Calculated properties

r²SCAN predicts that magnesium on the indium site near the interface of a-HfO$_{2}$ on a-In$_{2}$O$_{3}$ (a-In$_{2}$O$_{3}$ side of interface 1, d = 3.0 Å) (remark: one site in one model; a metastable level in HSE06; the glass itself may hold the carrier; includes a wider rearrangement of the stack; the same calculation in HSE06 missed its lab check) has a thermodynamic transition level ε(+1/0) relative to the valence band maximum of amorphous In$_{2}$O$_{3}$ of 1.02 eV.